First-principles data

We ran rev-vdW-DF2//r²SCAN+rVV10 on the reaction N-SiH2Cl* + N → N-SiHCl* + NH (hydrogen abstraction by a radical; following N-H* + SiH2Cl2 → N-SiH2Cl* + HCl; the grafted Si is bonded to one NH of the surface) on β-Si3N4(0001) functionalized with 6.0 NH2 and 6.0 NH per square nanometer (in-plane supercell area of 1.50 nm²) (remark: not checked against measurements; no other adsorption site was searched) and found that its ΔE_ads of the pre-reaction complex (negative when bound) is -0.13 eV.
When the reaction O-H* + Ta(NMe2)5 → O-Ta(NMe2)4* + HNMe2 (first ligand exchange) on a-SiO2 surface with an areal OH density of 4.1 × 10¹⁴ cm⁻² (in-plane supercell area of 1.45 nm²) is calculated with RPBE//r²SCAN+rVV10 (remark: not checked against measurements; one patch of a glass that a learned potential made), the ΔE_ads of the pre-reaction complex (negative when bound) is 0.50 eV, the E(separated products) − E(separated reactants) is -0.65 eV, the ΔE_rxn (separated reactants → separated products, best site found) is -0.87 eV, the reaction energy ΔE_r before product desorption, referenced to the separated reactants is 0.31 eV and the E_des of the gas-phase product is -0.95 eV.
We ran ωB97M-V//r²SCAN+rVV10 on the reaction O-TiF3* + H2O → O-TiF2(OH)* + HF (co-reactant's ligand exchange; following O-H* + TiF4 → O-TiF3* + HF; the grafted Ti is bonded to one O and one OH of the surface) on anatase TiO2(001) surface hydroxylated with 4.7 singly coordinated (terminal) OH per nm² (A = 1.28 nm² per surface cell) (remark: not checked against measurements) and found that its adsorption energy of the reactant before it reacts (negative values mean binding) is -0.71 eV, its energy of reaction between isolated reactants and isolated products is 0.47 eV, its reaction energy ΔE, separated reactants → separated products, at the most favorable site found is 0.19 eV, its energy of the adsorbed products relative to the separated reactants, before desorption is 0.08 eV and its desorption energy of the gas-phase product is 0.39 eV.
When the etch step SF4(g) → F (on 1 Ni) + SF3 (on 2 Ni and 1 O), with the surface's Ni-O parted (SF4 breaking its S-F bond) on clean (100) surface of NiO (surface area of 1.38 nm² per cell) is calculated with rev-vdW-DF2//r²SCAN+rVV10 (remark: not checked against measurements; no Hubbard U; the adsorbed state is a chemically bound adduct; the path starts from an adduct), the ΔE_ads before reaction (negative if bound) is -0.83 eV.
When the reaction O-H* + Ti(OiPr)4 → O-Ti(OiPr)3* + iPrOH (first ligand exchange) on hydroxylated monoclinic HfO2(-111) with 2.3 terminal OH, 2.3 bridging OH and 2.3 H2O per nm² (A = 1.31 nm² per surface cell) is calculated with RPBE//r²SCAN+rVV10 (remark: not checked against measurements), the adsorption energy of the reactant before it reacts (negative values mean binding) is 1.47 eV, the energy of reaction between isolated reactants and isolated products is 0.62 eV, the reaction energy ΔE, separated reactants → separated products, at the most favorable site found is 0.26 eV and the energy of the adsorbed products relative to the separated reactants, before desorption is 1.44 eV.
When the reaction Ge-H* + SiH(NMe2)3 → Ge-SiH(NMe2)2* + HNMe2 (ligand exchange on a hydrogen-ended surface) on Ge(100)-(2×1), with one H on each dimer atom (1.28 nm² cell) is calculated with HSE06-D3(BJ)//r²SCAN+rVV10 (remark: not checked against measurements), the adsorption energy of the reactant before it reacts (negative values mean binding) is -0.70 eV, the energy of reaction between isolated reactants and isolated products is -0.31 eV and the energy of the adsorbed products relative to the separated reactants, before desorption is -0.19 eV.
We ran HSE06-D3(BJ)//r²SCAN+rVV10 on the ligand transfer F* + TiCl4 → Cl* + TiFCl3, which hands Cl to a top Sn atom (originally bonded to 6 F; already with 1 Cl in place of as many F) on (001) SnF4 (surface area of 1.65 nm² per cell) (remark: not checked against measurements) and found that its ΔE_ads before reaction (negative if bound) is -0.39 eV, its ΔE from separated reactants to adsorbed products, prior to desorption is 0.29 eV and its overall reaction energy for the lowest-energy surface structure found, separated reactants to separated products is 0.35 eV.
We ran rev-vdW-DF2//r²SCAN+rVV10 on the reaction SiH4(g) + NH2* → NH(SiH3)* + H2(g) (exchange with a surface group; the molecule's Si atom gives one of its own H atoms to the leaving group, and takes the surface's) at a surface Ga atom on otherwise clean GaN(10-10) surface (neighbouring N site occupied by H, cell area 1.32 nm²) (remark: not checked against measurements; the reference surface relaxed to a lower form; the surface rearranged as it relaxed) and found that its adsorption energy of the reactant before it reacts (negative values mean binding) is -0.38 eV.
We ran RPBE//r²SCAN+rVV10 on the etch step (*Ge)2(*GeCl)SiCl + Cl2(g) → (*Ge)(*GeCl)SiCl2 + *GeCl (Cl2 breaking the Si-Ge back bond; Ge in place of three of the site's Si neighbours) on chlorine-passivated Si(100)-2×1 surface with one chlorine atom on each dimer atom (simulation cell of 1.18 nm²) (remark: not checked against measurements) and found that its ΔE_ads prior to reaction (< 0 when bound) is 0.10 eV and its energy change on forming the product from the separated reactants is 0.07 eV.
When the etch step (*Ge)2(*SiH)Ge• + CHF3(g) → (*Ge)2(*SiH)GeF + CHF2(g) (the dangling bond taking F from CHF3) on H-covered Si0.5Ge0.5(100) surface (2×1, 1 H on each dimer atom) (simulation cell of 1.22 nm²) is calculated with RPBE//r²SCAN+rVV10 (remark: not checked against measurements; one random arrangement of the alloy), the ΔE_ads prior to reaction (< 0 when bound) is 0.16 eV, the E(separated products) − E(separated reactants) is 0.60 eV, the reaction energy before product desorption (relative to isolated reactants) is 0.81 eV and the desorption energy E_des of the volatile product is -0.21 eV.
We ran RPBE//r²SCAN+rVV10 on the ligand transfer F* + AlH(CH3)2 → H* + AlF(CH3)2, which hands H to a top Al atom (originally bonded to 3 O and 3 F) on fluorinated α-Al2O3(0001) with 15.3×10¹⁴ F/cm² (surface area of 1.37 nm² per cell) (remark: not checked against measurements) and found that its ΔE_ads before reaction (negative if bound) is 0.23 eV, its E_rxn, isolated reactants to isolated products is -0.09 eV, its ΔE from separated reactants to adsorbed products, prior to desorption is 0.12 eV and its desorption energy of the volatile product is -0.21 eV.
When the etch step (*O)SiF3 + H2O(g) → *OH + SiF3(OH)(g) (H2O breaking the last Si-O back bond; once the site has reacted with 2 HF; the site also has a dative bond to *NH2) on non-crystalline Si2N2O with functional groups at areal densities of 1.7 nm⁻² (NH2), 3.4 nm⁻² (OH) and 3.4 nm⁻² (NH) (reacting Si with initial Si–F 1.64, 1.64, 1.67 Å, Si–N 1.74 Å and Si–O 1.77 Å, 1.77 Å bond cleaved, 1.18 nm² supercell) is calculated with r²SCAN+rVV10 (remark: not checked against measurements; one patch of a glass that a learned potential made; one site of one small amorphous model; the reference surface relaxed to a lower form; the surface is metastable, as it has a lower form), the ΔE_ads prior to reaction (< 0 when bound) is -0.58 eV and the reaction energy ΔE at the most favourable site found (isolated reactants to isolated products) is -0.01 eV.
When the reaction H2Se(g) → SeH* + H* (dissociative adsorption; SeH goes to the In atom and H to the P atom) at the two atoms of one dimer (bare In and bare P) on adsorbate-free InP(001)-2×4 with mixed dimers (in-plane supercell area of 2.77 nm²) is calculated with HSE06-D3(BJ)//r²SCAN+rVV10 (remark: not checked against measurements), the ΔE_ads of the pre-reaction complex (negative when bound) is -0.65 eV and the E(product) − E(separated reactants) is -1.47 eV.
When the etch step SF6(g) → F (on 2 Zr) + SF5 (on 1 O and 1 Zr) (SF6 breaking its S-F bond) on clean (001)-oriented slab of monoclinic ZrO2 (surface area of 1.07 nm² per cell) is calculated with RPBE//r²SCAN+rVV10 (remark: not checked against measurements; the surface is metastable, as it has a lower form), the ΔE_ads before reaction (negative if bound) is 0.38 eV and the energy of the product relative to the separated reactants is -1.59 eV.
We ran HSE06-D3(BJ)//r²SCAN+rVV10 on the ligand transfer F* + CH3COOH → CH3COO* + HF, which hands CH3COO to a top Hf atom (originally bonded to 6 F) on HfF4(100) (1.52 nm² cell) (remark: not checked against measurements) and found that its ΔE_ads before reaction (negative if bound) is -1.76 eV, its ΔE from separated reactants to adsorbed products, prior to desorption is -0.82 eV and its overall reaction energy for the lowest-energy surface structure found, separated reactants to separated products is -0.79 eV.
We ran ωB97M-V//r²SCAN+rVV10 on the reaction Ga(C2H5)3(g) → Ga(C2H5)2* + C2H5* (dissociative adsorption) at two atoms of one trimer (bare As and bare As) on clean GaAs(111)B-2×2 (1.66 nm² cell) (remark: not checked against measurements) and found that its adsorption energy of the reactant before it reacts (negative values mean binding) is -0.84 eV and its product energy referenced to the separated reactants, at the energetically preferred site found is -1.40 eV.
When the ligand transfer F* + Al(C2H5)3 → C2H5* + AlF(C2H5)2, which hands C2H5 to a top Ga atom (originally bonded to 5 F) on GaF3(01-12) (5-fold-coordinated site) (surface area of 2.01 nm² per cell) is calculated with HSE06-D3(BJ)//r²SCAN+rVV10 (remark: not checked against measurements), the ΔE_ads before reaction (negative if bound) is -2.65 eV, the E_rxn, isolated reactants to isolated products is -0.62 eV, the ΔE from separated reactants to adsorbed products, prior to desorption is -2.54 eV, the desorption energy of the volatile product is 1.92 eV and the overall reaction energy for the lowest-energy surface structure found, separated reactants to separated products is -0.75 eV.
We ran rev-vdW-DF2//r²SCAN+rVV10 on the ligand transfer F* + Hacac → acac* + HF, which hands acac to a top Ba atom (originally bonded to 7 F) on BaF2(111) (1.48 nm² cell) (remark: not checked against measurements) and found that its ΔE_ads before reaction (negative if bound) is -0.70 eV, its E_rxn, isolated reactants to isolated products is 0.39 eV, its ΔE from separated reactants to adsorbed products, prior to desorption is -0.34 eV and its desorption energy of the volatile product is 0.72 eV.
We ran RPBE//r²SCAN+rVV10 on the reaction NH2N(CH3)2(g) → NH2* + N(CH3)2* (dissociative adsorption; NH2 goes to the N rest atom and N(CH3)2 to the Al adatom) at an adatom and the nearest rest atom (bare Al and bare N) on clean AlN(000-1)-(2×2) with Al adatoms (A = 1.00 nm² per surface cell) (remark: not checked against measurements) and found that its adsorption energy of the reactant before it reacts (negative values mean binding) is -1.56 eV.
We ran ωB97M-V//r²SCAN+rVV10 on the reaction AlCH3(g) + H* → AlH(CH3)* (insertion in a surface bond) at a surface Si atom on 3C-SiC(001) 2×1 covered by H (A = 1.52 nm² per surface cell) (remark: not checked against measurements) and found that its adsorption energy of the reactant before it reacts (negative values mean binding) is -0.39 eV and its E(product) − E(separated reactants) is -1.51 eV.
When the reaction Al(CH3)3(g) → Al(CH3)2* + CH3* (dissociative adsorption) at the two atoms of one dimer (bare As and bare As) on β phase of the c(4×4) reconstruction of clean AlAs(001) (the block's centre dimer, cell area 1.28 nm²) is calculated with r²SCAN+rVV10 (remark: not checked against measurements), the ΔE_ads of the pre-reaction complex (negative when bound) is -0.65 eV and the E(product) − E(separated reactants) is -1.18 eV.
We ran r²SCAN+rVV10 on the etch step CF4(g) → CF3 (on 3 Ti) + F (on 3 Ti) (CF4 breaking its C-F bond) on bare TiN(111), ending in Ti (0.93 nm² cell) (remark: not checked against measurements; r2SCAN+rVV10's magnetism here may be an artefact) and found that its ΔE_ads before reaction (negative if bound) is -0.16 eV and its energy of the product relative to the separated reactants is -3.85 eV.
We ran RPBE//r²SCAN+rVV10 on the reaction SiH2(g) + H* → SiH3* (insertion in a surface bond) at a surface N atom on InN (000-1) face covered with adsorbed hydrogen (fractional H surface coverage 0.75, slab supercell with 1.30 nm² surface area per side) (remark: not checked against measurements; a structure isn't fully relaxed) and found that its adsorption energy of the reactant before it reacts (negative values mean binding) is -3.07 eV and its E(product) − E(separated reactants) is -2.52 eV.